Calculated properties

beta-carborundum, Si self-interstitial, 3C polytype, +2 charge state, T$_d$ symmetry; RPBE at r2SCAN's lattice (remark: the ground state's spin is unsure; another spin is lower in r2SCAN); ⟨d(Si–C)⟩ over 4 C neighbors of the defect Si 1.839 Å